Calculated properties

AsB4N3 (P-43m, #215) | r²SCAN | atomic volume 7.7 A^3/atom
discandium carbide (Sc2C) (P-3m1, #164) | PBEsol | ρ 3.216 g/cc | mean NN distance 2.257 Å | length of lattice vector a 3.287 Å | lattice parameter c 5.623 Å | average distance from the Sc site to its 3 nearest neighbors 2.257 Å
CaGa (Cmcm, #63) | PBE | mean density of states in a window of roughly ±0.2 eV centred on E_F 0.476 states/eV per atom | mean Fermi velocity ⟨v_F⟩ 5.488 10⁵ m/s
C4HfTa3 (P4/mmm, #123), on the lattice of HfZr3C4 | PBE | mean density of states in a window of roughly ±0.2 eV centred on E_F 0.344 states/eV per atom